Calculated properties

K₃Cu₃As₂ (space group R3̄m) / r2SCAN+rVV10 / ρ_calc 3.99 g/cm³ / cohesive energy 3.04 eV atom⁻¹
Ti₃TaC₄ (space group Pm3̄m) / r2SCAN meta-GGA / ρ_calc 7.43 g/cm³ / cohesive energy 7.52 eV atom⁻¹ / DOS at the Fermi level 0.21 per eV per atom
CdSb₂Br₂ (space group P3̄m1), no spin / rev-vdW-DF2 / ρ_calc 5.31 g/cm³
pyrite-type PdAs₂ / r2SCAN+rVV10 / ρ_calc 7.86 g/cm³ / energy relative to the most stable decomposition products -113 meV/atom / cohesive energy 3.88 eV atom⁻¹ / DOS at the Fermi level 0.14 per eV per atom [experiment: density = 7.935 g/cm³ (pyrite, 298 K)]